Q: What does r²SCAN give for chromium germanium carbide MAX phase (space group P63/mmc)?
A: The highest magnetic moment on any atom is 1.94 μ_B, the spontaneous magnetization is 0.00 T, the abs(P(EF)) is 0.00 % and the lowest energy among non-FM spin configurations, referenced to FM is -52 meV per magnetic atom.

Q: What does r2SCAN+rVV10 give for K16LiMgV8Mn6H48 (space group Fm-3m)?
A: The crystallographic density Dx is 2.51 g cm⁻³, the energy relative to competing phases is 41 meV per atom, the cohesive energy per atom is 2.63 eV/atom and the Fermi-level density of states is 0.21 per eV per atom.